Calculated properties

Na2CuP (sodium copper phosphide) [Cmcm] was studied in DD-r2SCANH with spin-orbit coupling, where its excess of the least direct gap over the band gap by DD-r2SCANH equals 0.20 eV. AlOsC5N5 [Imm2] was studied in r2SCAN+rVV10, where its density equals 2.53 g/cm³, its energy above competing phases equals 210 meV/atom and its cohesive energy equals 6.32 eV/atom. GaOI [Pca21] was studied in vdW-DF3-opt2, where its volume equals 24.0 Å³ per atom. Within r2SCAN meta-GGA, Pd2CdTe (palladium cadmium telluride) [I4/mmm] is found to have a net moment of 0.00 μB per atom. high-temperature lithium tetrahydroborate was studied in HSE06 hybrid DFT, where its calculated band gap equals 8.13 eV. the Ra-Pd-Ag-Hg compound Ra3Pd2AgHg3 [P-62m] was studied in DFT (PBEsol), where its logarithmic mean energy of the phonons that couple equals 5.7 meV, its London penetration depth without defects equals 68 nm, its coherence length without defects equals 1803 nm and its product of λ and the phonons' mean square energy equals 20 meV². Within DFT (PBEsol), AuNbS2 (gold niobium sulfide) [P6_3/mmc] is found to have a density of 8.13 g/cm³ and a states at Fermi level of 0.11 per eV per atom. Within r2SCAN+rVV10, LaLi4AsI4 [I4/mmm] is found to have a calculated band gap of 0.52 eV. Hg3SiTe2F6 [P-3m1] (NM calculation) was studied in r2SCAN meta-GGA, where its density equals 6.88 g/cm³ and its cohesive energy equals 3.34 eV/atom. Ba2BiF4 (barium bismuth fluoride) [R3m] was studied in r2SCAN+rVV10, where its energy of formation equals -3.56 eV per atom. Within r2SCAN+rVV10, cesium hexaiodotellurate [Fm-3m] is found to have a lowest optical vibration at Γ of 16 cm⁻¹, a highest vibration at Γ, with the longitudinal shift of 179 cm⁻¹ and a mean frequency of the polar vibrations of 52 cm⁻¹. VTa3BC3 [Cmcm] was studied in PBEsol, from the Fermi surface, where its mean plasma frequency equals 4.75 eV. Within r2SCAN meta-GGA, SrAl2O4 [I422] is found to have a net moment of 0.00 μB per atom. Within r2SCAN+U, K2AgCoF6 (potassium silver cobalt fluoride) [Fm-3m] is found to have a density of 3.89 g/cm³. Sc2H2S [P-3m1] was studied in r2SCAN meta-GGA, where its net moment equals 0.00 μB per atom. Within phonons alone in PBEsol, at 300 K, RbCo2As2 [I4/mmm] is found to have a mean free path of electrons at 300 K of 10.9 nm.